Computed values

Calculations on YRuSi [P4/nmm] with r2SCAN yield a calculated density of 6.30 g/cm3, an E_compound − E_competing phases of -29 meV/atom, a cohesive energy per atom of 5.91 eV atom⁻¹ and an electronic DOS g(E_F) of 0.58 per eV per atom.
Calculations on MoSr2O4 [Cmce] with r2SCAN+U+rVV10 yield a calculated density of 5.55 g/cm3 and an E_compound − E_competing phases of -4 meV/atom.
Calculations on AgBaSeF [P4/nmm] with r2SCAN yield a calculated density of 6.34 g/cm3, an E_compound − E_competing phases of -54 meV/atom and a cohesive energy per atom of 4.35 eV atom⁻¹.
With r2SCAN, we obtain for Zr2NiAl3 [R-3m] a calculated density of 5.37 g/cm3, an E_compound − E_competing phases of 8 meV/atom, a cohesive energy per atom of 5.10 eV atom⁻¹ and an electronic DOS g(E_F) of 0.27 per eV per atom.
Calculations on La4ScTe5 [R-3m] with r2SCAN+rVV10 yield a calculated density of 6.45 g/cm3, an E_compound − E_competing phases of 29 meV/atom, a cohesive energy per atom of 5.08 eV atom⁻¹ and an electronic DOS g(E_F) of 0.69 per eV per atom.
Calculations on NbSc2C2 [C2/c] with r2SCAN yield a calculated density of 4.68 g/cm3, an E_compound − E_competing phases of 29 meV/atom, a cohesive energy per atom of 6.62 eV atom⁻¹ and an electronic DOS g(E_F) of 0.35 per eV per atom.
With r2SCAN, we obtain for Pt6PdSb [Fm-3m] a calculated density of 18.33 g/cm3, a cohesive energy per atom of 5.21 eV atom⁻¹ and an electronic DOS g(E_F) of 0.93 per eV per atom.
Calculations on Zr4GeC2 [Cmcm] with r2SCAN yield a calculated density of 6.69 g/cm3, an E_compound − E_competing phases of 40 meV/atom, a cohesive energy per atom of 6.89 eV atom⁻¹ and an electronic DOS g(E_F) of 0.43 per eV per atom.
With r2SCAN, we obtain for FeMnB2 [Amm2] a calculated density of 6.62 g/cm3, an E_compound − E_competing phases of -13 meV/atom, a cohesive energy per atom of 5.44 eV atom⁻¹ and an electronic DOS g(E_F) of 0.35 per eV per atom.
Calculations on VLi2O3 [Cmcm] with r2SCAN+U yield a calculated density of 3.12 g/cm3 and an E_compound − E_competing phases of 35 meV/atom.
Calculations on HfMoBe4 [F-43m] with r2SCAN yield a calculated density of 7.44 g/cm3, an E_compound − E_competing phases of 82 meV/atom, a cohesive energy per atom of 4.73 eV atom⁻¹ and an electronic DOS g(E_F) of 0.50 per eV per atom.
With r2SCAN, we obtain for Ag5Mg2Li2 [P-1] a calculated density of 6.44 g/cm3, an E_compound − E_competing phases of 26 meV/atom, a cohesive energy per atom of 2.48 eV atom⁻¹ and an electronic DOS g(E_F) of 0.28 per eV per atom.
With r2SCAN0, we obtain for Ba16Zr7VO32 [P4/mmm] a calculated density of 6.11 g/cm3 and an E_compound − E_competing phases of 6 meV/atom.
Calculations on barium rhodate (BaRhO3) [C2/m] with r2SCAN yield a calculated density of 6.85 g/cm3, an E_compound − E_competing phases of -8 meV/atom, a cohesive energy per atom of 5.06 eV atom⁻¹ and an electronic DOS g(E_F) of 0.27 per eV per atom.
In the lab, WSb2O6 (tungstibite, P21212) shows a density of 6.9 g/cm³ (single crystal). Calculations on WSb2O6 [Fmm2] with r2SCAN+rVV10 yield a calculated density of 7.01 g/cm3, an E_compound − E_competing phases of 17 meV/atom and a cohesive energy per atom of 5.31 eV atom⁻¹.
With r2SCAN+rVV10, we obtain for InSbTe3 [P21/m] a calculated density of 6.36 g/cm3, an E_compound − E_competing phases of 12 meV/atom, a cohesive energy per atom of 2.83 eV atom⁻¹ and an electronic DOS g(E_F) of 0.05 per eV per atom.